Calculated properties

* non-crystalline SiO2, one Cl2 molecule, at one supercell's bottleneck, ringed by 8 Si and 8 O atoms and centred 2.08 Å from the nearest atom of the empty host, with a closest Cl–O contact of 2.78 Å: r²SCAN on r²SCAN+rVV10 geometries (remark: not checked against measurements; a learned potential made the glass) Ea for permeation (highest transition state on the easiest route through the glass vs. the free gas) 1.68 eV, ETS − E_min for diffusion (TS: highest point of the easiest path through the glass, min: lowest-energy site) 1.69 eV